With r²SCAN, we obtain for the (110) surface plane of ThMn<sub>3</sub>Al<sub>2</sub> (space group No. 65) (remark: on the Mn side of (110), next to Al and Mn) an E<sub>a</sub>(N<sub>2</sub>* dissociation, r2SCAN) of 0.83 eV, an energy barrier for dissociating gaseous N<sub>2</sub> on the surface (r²SCAN) of 0.33 eV and a transition-state energy E<sub>TS</sub> for dissociative adsorption of N<sub>2</sub> (r²SCAN) of 0.334 eV. With r²SCAN, we obtain for the (101) surface of Sr4In2N (space group I41/amd) (remark: on (101), next to In, N and Sr) an E<sub>a</sub>(N<sub>2</sub>* dissociation, r2SCAN) of 1.34 eV, an energy barrier for dissociating gaseous N<sub>2</sub> on the surface (r²SCAN) of 0.75 eV, a N<sub>2</sub> dissociated-state energy with the fragments next to each other (r2SCAN meta-GGA) of -0.33 eV and a transition-state energy E<sub>TS</sub> for dissociative adsorption of N<sub>2</sub> (r²SCAN) of 0.747 eV. With r²SCAN, we obtain for the (010) surface of Fe5Be (space group Cmmm) (remark: on the Fe side of (010), next to Fe) an E<sub>a</sub>(N<sub>2</sub>* dissociation, r2SCAN) of 1.52 eV, an energy barrier for dissociating gaseous N<sub>2</sub> on the surface (r²SCAN) of 0.54 eV, a N<sub>2</sub> dissociated-state energy with the fragments next to each other (r2SCAN meta-GGA) of -1.01 eV and a transition-state energy E<sub>TS</sub> for dissociative adsorption of N<sub>2</sub> (r²SCAN) of 0.544 eV. With r²SCAN, we obtain for the (111) surface of La2AgSi3 (space group Fmmm) (remark: on (111), next to La and Si) an E<sub>a</sub>(N<sub>2</sub>* dissociation, r2SCAN) of 0.64 eV. With r²SCAN, we obtain for the (010) surface of Nb5Ru (space group Cmmm) (remark: on the Nb side of (010), next to Nb) an E<sub>a</sub>(N<sub>2</sub>* dissociation, r2SCAN) of 1.08 eV and a N<sub>2</sub> dissociated-state energy with the fragments next to each other (r2SCAN meta-GGA) of -3.49 eV. Calculations on the (114) surface of Mn3Al5 (space group I4/mmm) with r²SCAN (remark: on (114), next to Al and Mn) yield an E<sub>a</sub>(N<sub>2</sub>* dissociation, r2SCAN) of 1.59 eV, an energy barrier for dissociating gaseous N<sub>2</sub> on the surface (r²SCAN) of 1.25 eV, a N<sub>2</sub> dissociated-state energy with the fragments next to each other (r2SCAN meta-GGA) of -0.69 eV and a transition-state energy E<sub>TS</sub> for dissociative adsorption of N<sub>2</sub> (r²SCAN) of 1.246 eV. With r²SCAN, we obtain for the (110) surface plane of L21 Co<sub>2</sub>NbGa (remark: on (110), next to Co and Nb) an E<sub>a</sub>(N<sub>2</sub>* dissociation, r2SCAN) of 1.21 eV, a N<sub>2</sub> dissociated-state energy with the fragments next to each other (r2SCAN meta-GGA) of -4.14 eV and a transition-state energy E<sub>TS</sub> for dissociative adsorption of N<sub>2</sub> (r²SCAN) of -0.301 eV. With r²SCAN, we obtain for the (112) surface plane of W<sub>2</sub>CoB<sub>2</sub> (space group No. 71) (remark: on (112), next to B, Co and W) an E<sub>a</sub>(N<sub>2</sub>* dissociation, r2SCAN) of 1.00 eV, an energy barrier for dissociating gaseous N<sub>2</sub> on the surface (r²SCAN) of 0.19 eV, a N<sub>2</sub> dissociated-state energy with the fragments next to each other (r2SCAN meta-GGA) of -2.36 eV and a transition-state energy E<sub>TS</sub> for dissociative adsorption of N<sub>2</sub> (r²SCAN) of 0.195 eV. Calculations on the (310) surface of CaCu4Ga2 (space group P42/mnm) with r²SCAN (remark: on (310), next to Ca, Cu and Ga) yield an E<sub>a</sub>(N<sub>2</sub>* dissociation, r2SCAN) of 1.53 eV, an energy barrier for dissociating gaseous N<sub>2</sub> on the surface (r²SCAN) of 1.16 eV, a N<sub>2</sub> dissociated-state energy with the fragments next to each other (r2SCAN meta-GGA) of -0.27 eV and a transition-state energy E<sub>TS</sub> for dissociative adsorption of N<sub>2</sub> (r²SCAN) of 1.162 eV. Calculations on the (110) surface plane of FeAl (space group No. 123) with r²SCAN (remark: on (110), next to Al and Fe) yield an E<sub>a</sub>(N<sub>2</sub>* dissociation, r2SCAN) of 1.54 eV, an energy barrier for dissociating gaseous N<sub>2</sub> on the surface (r²SCAN) of 1.29 eV, a N<sub>2</sub> dissociated-state energy with the fragments next to each other (r2SCAN meta-GGA) of 0.05 eV and a transition-state energy E<sub>TS</sub> for dissociative adsorption of N<sub>2</sub> (r²SCAN) of 1.289 eV. With r²SCAN, we obtain for the (130) surface plane of Hf<sub>3</sub>CuO (space group No. 63) (remark: on (130), next to Cu and Hf) an E<sub>a</sub>(N<sub>2</sub>* dissociation, r2SCAN) of 1.06 eV. With r²SCAN, we obtain for the (110) surface of Fe5Al3B2 (space group P4/mbm) (remark: on the Fe2Al side of (110), next to Fe) an E<sub>a</sub>(N<sub>2</sub>* dissociation, r2SCAN) of 1.55 eV, an energy barrier for dissociating gaseous N<sub>2</sub> on the surface (r²SCAN) of 0.76 eV, a N<sub>2</sub> dissociated-state energy with the fragments next to each other (r2SCAN meta-GGA) of 0.37 eV and a transition-state energy E<sub>TS</sub> for dissociative adsorption of N<sub>2</sub> (r²SCAN) of 0.764 eV. Calculations on the (0001) surface plane of Sm<sub>2</sub>Mg<sub>2</sub>Zn<sub>15</sub> (space group No. 166) with r²SCAN (remark: on the SmZn3 side of (0001), next to Sm and Zn) yield an E<sub>a</sub>(N<sub>2</sub>* dissociation, r2SCAN) of 1.46 eV, an energy barrier for dissociating gaseous N<sub>2</sub> on the surface (r²SCAN) of 1.01 eV and a transition-state energy E<sub>TS</sub> for dissociative adsorption of N<sub>2</sub> (r²SCAN) of 1.005 eV. With r²SCAN, we obtain for the (110) surface plane of B2 VFe (remark: on (110), next to Fe and V) an E<sub>a</sub>(N<sub>2</sub>* dissociation, r2SCAN) of 0.47 eV, a N<sub>2</sub> dissociated-state energy with the fragments next to each other (r2SCAN meta-GGA) of -1.70 eV and a transition-state energy E<sub>TS</sub> for dissociative adsorption of N<sub>2</sub> (r²SCAN) of -1.040 eV. With r²SCAN, we obtain for the (111) surface plane of PrSnGe (space group No. 63) (remark: on (111), next to Ge, Pr and Sn) an E<sub>a</sub>(N<sub>2</sub>* dissociation, r2SCAN) of 2.39 eV, an energy barrier for dissociating gaseous N<sub>2</sub> on the surface (r²SCAN) of 2.05 eV, a N<sub>2</sub> dissociated-state energy with the fragments next to each other (r2SCAN meta-GGA) of 0.46 eV and a transition-state energy E<sub>TS</sub> for dissociative adsorption of N<sub>2</sub> (r²SCAN) of 2.051 eV. With r²SCAN, we obtain for the (01-11) surface of Mo2Al (space group P-3m1) (remark: on (01−11), next to Al and Mo) an E<sub>a</sub>(N<sub>2</sub>* dissociation, r2SCAN) of 0.77 eV, a N<sub>2</sub> dissociated-state energy with the fragments next to each other (r2SCAN meta-GGA) of -2.39 eV and a transition-state energy E<sub>TS</sub> for dissociative adsorption of N<sub>2</sub> (r²SCAN) of -0.177 eV.